First-principles data

LDA on r²SCAN+rVV10 geometries predicts that an interstitial O at the 180° domain wall on (010) in polar orthorhombic (Pca21) HfO2 (Pbca-type wall (tetragonal X2⁻ mode changes sign, polar layers in register), net charge -2, defect at fractional position (0, 0, 0.5) of the nonpolar parent, wall area 53 Å² per defect, wall migration by the shift-across path (O crosses the cation plane)) (remark: not checked against measurements) has an activation energy for motion of an equal area of pristine domain wall of 0.840 eV.
LDA on r²SCAN+rVV10 geometries gives Y_Hf–V_O pair at the 180° (100) DW in polar o-phase HfO₂ (Pca2_1) (no sign change of the tetragonal X2⁻ mode, polar layers in register, net charge +1, defect at fractional positions (0.5, 0, 0.5) and (0.25, -0.25, 0.25) of the nonpolar parent, O site with CN = 3, wall area 51 Å² per defect, wall migration by the shift-inside path (O stays in its cation tetrahedron)) (remark: not checked against measurements; depends on the cell's width) an activation energy for motion of an equal area of pristine domain wall of 0.316 eV.
r²SCAN on r²SCAN+rVV10 geometries gives Zn substituting for Al at the 180° domain wall on (112̄0) in wurtzite AlN (armchair IDB with a defect of charge -1 per 107 Å² of wall, coherent flat-wall migration) (remark: not checked against measurements) an activation energy for motion of an equal area of pristine domain wall of 2.048 eV.
HSE06 on r²SCAN+rVV10 geometries predicts that La_Hf–V_O pair at the 180° (010) DW in polar o-phase HfO₂ (Pca2_1) (with the tetragonal pattern reversed and the polar layers in register, which is locally Pbca, charge +1, defect at (0, 0, 0) and (0.25, -0.25, -0.25) of the non-polar parent's cell, 3-fold O site, one defect per 53 Å² of wall, wall moving with oxygen staying in its cation tetrahedron) (remark: not checked against measurements) has an activation energy for motion of an equal area of pristine domain wall of 1.934 eV.
r²SCAN+rVV10 predicts that W in place of Nb at the 180° domain wall on (11-20) in R3c LiNbO3 (the Y wall, charge +1, defect at (0.5, 0.5, 0.5) of the non-polar parent's rhombohedral cell, one defect per 82 Å² of wall) (remark: not checked against measurements) has an activation energy for motion of an equal area of pristine domain wall of 0.212 eV.
r²SCAN on r²SCAN+rVV10 geometries predicts that Si substituting for Zr at the 180° domain wall on (100) in ferroelectric orthorhombic (Pca2_1) ZrO₂ (tetragonal mode preserved across the wall, polar layers in registry, charge state 0, defect at (0, 0, 0) in the nonpolar parent cell, one defect per 51 Å² of wall, wall motion with O remaining inside its cation tetrahedron) (remark: not checked against measurements; depends on the cell's width) has an activation energy for motion of an equal area of pristine domain wall of 0.182 eV.
LDA on r²SCAN+rVV10 geometries predicts that Zn substituting for Ga at the 180° domain wall on (101̄0) in wurtzite GaN (IDB* boundary (zigzag), defect carrying charge -1, sheet density of one defect per 99 Å², wall translated with a flat profile) (remark: not checked against measurements) has an activation energy for motion of an equal area of pristine domain wall of 3.459 eV.
r²SCAN+rVV10 gives a missing O atom at the 180° domain boundary on (100) in tetragonal BaTiO₃ (a and b locked to those of SrTiO₃, defect with q = +2 at (0.5, 0.5, 0) (non-polar parent cell, fractional), A_wall = 65 Å² per defect, flat-wall switching path) (remark: not checked against measurements) an activation energy for motion of an equal area of pristine domain wall of 0.296 eV.
HSE06 on r²SCAN+rVV10 geometries predicts that Al in place of Hf paired with a vacancy of O at the 180° domain wall on (010) in polar orthorhombic (Pca21) Hf0.5Zr0.5O2 (with the tetragonal pattern reversed and the polar layers in register, which is locally Pbca, cations ordered in planes that alternate along c, charge +1, defect at (0, 0, 0) and (0.25, -0.25, 0.25) of the non-polar parent's cell, 3-fold O site, one defect per 53 Å² of wall, wall moving with oxygen crossing the cation plane) (remark: not checked against measurements) has an activation energy for motion of an equal area of pristine domain wall of 0.849 eV.
PBEsol on r²SCAN+rVV10 geometries predicts that S in place of N at the 180° domain wall on (11-20) in wurtzite AlN (the armchair inversion boundary, charge +1, one defect per 107 Å² of wall, wall moving held flat) (remark: not checked against measurements) has an activation energy for motion of an equal area of pristine domain wall of 1.873 eV.
HSE06 on r²SCAN+rVV10 geometries predicts that Al substituting for Hf at the 180° domain wall on (010) in ferroelectric orthorhombic (Pca2_1) HfO₂ (Pbca-type wall (tetragonal X2⁻ mode changes sign, polar layers in register), net charge -1, defect at fractional position (0, 0, 0) of the nonpolar parent, wall area 53 Å² per defect, wall migration by the shift-across path (O crosses the cation plane)) (remark: not checked against measurements) has an activation energy for motion of an equal area of pristine domain wall of 0.930 eV.
LDA on r²SCAN+rVV10 geometries gives Hf substituting for Ga at the 180° domain wall on (213̄0) in wurtzite GaN (array of kinks spaced 2.5 cells apart on an IDB*, wall moves as the kinks move, defect of charge +1, wall area 87 Å²/defect) (remark: not checked against measurements) an activation energy for motion of an equal area of pristine domain wall of 1.146 eV.
r²SCAN+rVV10 predicts that Hf substituting for Al at the 180° domain wall on (213̄0) in wurtzite AlN (IDB* with kinks every 2½ cells, wall stepping by motion of these kinks, -2% biaxial strain perpendicular to the polar axis, charge state +1, one defect per 81 Å² of wall area) (remark: not checked against measurements) has an activation energy for motion of an equal area of pristine domain wall of 1.251 eV.
LDA on r²SCAN+rVV10 geometries predicts that the Fe_Ti–V_O defect complex at the 180° (100) domain wall in tetragonal PbTiO₃ (lattice parameters a and b constrained to those of SrTiO₃, defect pair with q = +1 at (0.5, 0.5, 0.5) and (0, 0.5, 0.5) in nonpolar parent coordinates, areal pair density 1/(65 Å²), migrating wall held planar) (remark: not checked against measurements; may not be converged with the cell's length) has an activation energy for motion of an equal area of pristine domain wall of 0.360 eV.
r²SCAN on r²SCAN+rVV10 geometries predicts that La substituting for Hf at the 180° domain wall on (110) in ferroelectric orthorhombic (Pca2_1) Hf₀.₅Zr₀.₅O₂ (with the tetragonal pattern reversed and the polar layers in register, cations ordered in planes that alternate along c, charge -1, defect at (0, 0, 0) of the non-polar parent's cell, one defect per 74 Å² of wall, wall moving with oxygen crossing the cation plane) (remark: not checked against measurements; depends on the cell's width) has an activation energy for motion of an equal area of pristine domain wall of 0.262 eV.
HSE06 on r²SCAN+rVV10 geometries gives H substituting for O at the 180° domain wall on (010) in ferroelectric orthorhombic (Pca2_1) HfO₂ (sign-flipped tetragonal distortion, zero polar-layer shift, Pbca-like at the wall, q = +1, defect at x = 0.25, y = 0.75, z = 0.25 of the nonpolar parent cell, 3-fold O site, areal density 1/(53 Å²) on the wall, wall migration with oxygen passing through the plane of cations) (remark: not checked against measurements) an activation energy for motion of an equal area of pristine domain wall of 0.930 eV.
LDA on r²SCAN+rVV10 geometries predicts that Ta in place of Al at the 180° domain wall on (10-10) in wurtzite AlN (the zigzag inversion boundary IDB*, charge +2, one defect per 185 Å² of wall, wall moving held flat) (remark: not checked against measurements) has an activation energy for motion of an equal area of pristine domain wall of 5.791 eV.
HSE06 on r²SCAN+rVV10 geometries gives co-substituted Sc_Al–O_N pair at the 180° (213̄0) DW in wurtzite-phase AlN (IDB*, kink density 1 per 2.5 cells, wall displacement via kink migration, defect charge state q = +1, located at (0.333, 0.667, 0) and (0.333, 0.667, 0.5) in the non-polar reference (parent) cell, wall coverage one per 82 Å²) (remark: not checked against measurements) an activation energy for motion of an equal area of pristine domain wall of 1.011 eV.
PBEsol on r²SCAN+rVV10 geometries gives Si substituting for Al at the 180° domain wall on (213̄0) in wurtzite AlN (IDB* with kinks every 2½ cells, wall stepping by motion of these kinks, -2% biaxial strain perpendicular to the polar axis, charge state +1, one defect per 81 Å² of wall area) (remark: not checked against measurements) an activation energy for motion of an equal area of pristine domain wall of 1.161 eV.
PBEsol on r²SCAN+rVV10 geometries gives Al substituting for Zn at the 180° domain wall on (101̄0) in wurtzite ZnO (IDB* boundary (zigzag), defect carrying charge +1, sheet density of one defect per 101 Å², wall translated with a flat profile) (remark: not checked against measurements) an activation energy for motion of an equal area of pristine domain wall of 1.460 eV.
r²SCAN+rVV10 gives Sc substituting for Hf at the 180° domain wall on (010) in ferroelectric orthorhombic (Pca2_1) HfO₂ (Pbca-type wall (tetragonal X2⁻ mode changes sign, polar layers in register), net charge -1, defect at fractional position (0, 0, 0) of the nonpolar parent, wall area 53 Å² per defect, wall migration by the shift-across path (O crosses the cation plane)) (remark: not checked against measurements) an activation energy for motion of an equal area of pristine domain wall of 0.826 eV.
r²SCAN on r²SCAN+rVV10 geometries gives Gd_Hf–V_O pair at the 180° (010) DW in polar o-phase HfO₂ (Pca2_1) (no sign change of the tetragonal X2⁻ mode, polar layers in register, net charge +1, defect at fractional positions (0, 0, 0) and (0.25, -0.25, -0.25) of the nonpolar parent, O site with CN = 3, wall area 53 Å² per defect, wall migration by the shift-inside path (O stays in its cation tetrahedron)) (remark: not checked against measurements) an activation energy for motion of an equal area of pristine domain wall of 0.282 eV.
HSE06 on r²SCAN+rVV10 geometries gives N substituting for O at the 180° domain wall on (010) in ferroelectric orthorhombic (Pca2_1) HfO₂ (with the tetragonal pattern reversed and the polar layers in register, which is locally Pbca, at +1% biaxial strain across the polar axis, charge -1, defect at (0.25, 0.25, 0.25) of the non-polar parent's cell, 4-fold O site, one defect per 53 Å² of wall, wall moving with oxygen crossing the cation plane) (remark: not checked against measurements) an activation energy for motion of an equal area of pristine domain wall of 0.973 eV.
r²SCAN+rVV10 gives co-substituted Y_Al–O_N pair at the 180° (112̄0) DW in wurtzite-phase AlN (armchair IDB, q = +1, defect sites (0.333, 0.667, 0) and (-0.333, 0.333, 0) in the nonpolar reference cell, 1 complex per 107 Å² of boundary, IDB constrained to migrate as a flat plane) (remark: not checked against measurements) an activation energy for motion of an equal area of pristine domain wall of 2.042 eV.
LDA on r²SCAN+rVV10 geometries predicts that a proton bound to O at the 180° domain wall on (21-30) in wurtzite ZnO (an IDB* with a kink every 2½ cells, whose step moves those kinks, charge +1, one defect per 89 Å² of wall) (remark: not checked against measurements) has an activation energy for motion of an equal area of pristine domain wall of 0.524 eV.
LDA on r²SCAN+rVV10 geometries predicts that Sc in place of Ti at the 180° domain wall on (100) in tetragonal PbTiO3 (with a and b clamped to SrTiO3, charge -1, defect at (0.5, 0.5, 0.5) of the non-polar parent's cell, one defect per 65 Å² of wall, wall moving held flat) (remark: not checked against measurements; may not be converged with the cell's length) has an activation energy for motion of an equal area of pristine domain wall of 0.360 eV.
PBEsol on r²SCAN+rVV10 geometries predicts that a protonic defect bonded to O at the (010) 180° domain wall of ferroelectric orthorhombic Hf₀.₅Zr₀.₅O₂ (space group Pca2₁) (wall: locally Pbca with tetragonal pattern reversed and polar layers in register, cation order: alternating planes along c, charge: +1, defect position: (0.25, 0.25, 0.25) in nonpolar parent cell, site: O (CN 4), wall area per defect: 53 Å², wall motion: O crosses cation plane) (remark: not checked against measurements) has an activation energy for motion of an equal area of pristine domain wall of 0.729 eV.
LDA on r²SCAN+rVV10 geometries gives an interstitial O at the 180° domain wall on (010) in polar orthorhombic (Pca21) Hf0.5Zr0.5O2 (wall propagation with O ions staying in their original cation tetrahedra, tetragonal pattern conserved, in-register polar layers, layer-by-layer cation alternation along the c axis, defect in charge state -2 at (0, 0, 0.5) of the nonpolar parent phase's cell, 1 defect per 53 Å² of domain wall) (remark: not checked against measurements) an activation energy for motion of an equal area of pristine domain wall of 0.080 eV.
HSE06 on r²SCAN+rVV10 geometries predicts that Y_Hf–V_O pair at the 180° (010) DW in polar o-phase Hf₀.₅Zr₀.₅O₂ (Pca2_1) (tetragonal displacement pattern kept, polar layers unshifted, cations ordered on alternate (001) planes, +1 charge state, defect at (x, y, z) = (0, 0, 0) and (-0.25, -0.25, 0.25) of the nonpolar parent cell, 3-fold O site, areal defect density 1/(53 Å²) on the wall, which moves with no O leaving its cation tetrahedron) (remark: not checked against measurements) has an activation energy for motion of an equal area of pristine domain wall of 0.145 eV.
LDA on r²SCAN+rVV10 geometries gives the V_Al–O_N complex at the 180° (112̄0) domain wall in wurtzite AlN (armchair IDB, q = -2, defect sites (0.333, 0.667, 0) and (-0.333, 0.333, 0) in the nonpolar reference cell, 1 complex per 107 Å² of boundary, IDB constrained to migrate as a flat plane) (remark: not checked against measurements) an activation energy for motion of an equal area of pristine domain wall of 1.946 eV.
LDA on r²SCAN+rVV10 geometries gives Fe in place of Ti paired with a vacancy of O at the 180° domain wall on (100) in tetragonal BaTiO3 (with a and b clamped to SrTiO3, charge +1, defect at (0.5, 0.5, 0.5) and (0.5, 0.5, 0) of the non-polar parent's cell, one defect per 65 Å² of wall, wall moving held flat) (remark: not checked against measurements; may not be converged with the cell's length) an activation energy for motion of an equal area of pristine domain wall of 0.350 eV.
PBEsol on r²SCAN+rVV10 geometries gives a vacancy of Ga paired with O in place of N at the 180° domain wall on (10-10) in wurtzite GaN (the zigzag inversion boundary IDB*, charge -2, defect at (0.333, 0.667, 0) and (0.333, 0.667, -0.5) of the non-polar parent's cell, one defect per 99 Å² of wall, wall moving held flat) (remark: not checked against measurements) an activation energy for motion of an equal area of pristine domain wall of 3.305 eV.